Simulation summary

Ga2FeN3 (Cmc2_1), gap: G0W0, wavelength: 193, period: 100, width: 30, height: 150 | Meep, on r2SCAN with the gap of VASP's G0W0@r2SCAN | wire-grid polarization extinction ratio (PER) at 193 nm 29.8 dB | wire grid polariser transmission at 193 nm 31 %
TaKSb2O6 (Pc) | Meep, on r2SCAN with the gap of HSE06 | wire-grid polarization extinction ratio (PER) at 193 nm 34.9 dB | wire grid polariser transmission at 193 nm 27 %
ScMn3O6 (Ibca) | Meep, on r2SCAN with the gap of HSE06 | wire-grid polarization extinction ratio (PER) at 193 nm 34.3 dB | wire grid polariser transmission at 193 nm 26 %
ThCN (C2/m) | Meep, on r2SCAN with the gap of HSE06 | wire-grid polarization extinction ratio (PER) at 193 nm 29.0 dB | wire grid polariser transmission at 193 nm 27 %
yttrium orthoscandate (Ibca) | Meep, on r2SCAN with the gap of HSE06 | wire-grid polarization extinction ratio (PER) at 193 nm 9.8 dB | wire grid polariser transmission at 193 nm 36 %
CsGaSe2 (C2/c), gap: G0W0, wavelength: 193, period: 100, width: 30, height: 150 | Meep, on r2SCAN with the gap of G0W0@r2SCAN | wire-grid polarization extinction ratio (PER) at 193 nm 40.8 dB | wire grid polariser transmission at 193 nm 18 %
Ti2CN (R-3m) | Meep, on r2SCAN | wire-grid polarization extinction ratio (PER) at 193 nm 24.9 dB | wire grid polariser transmission at 193 nm 30 %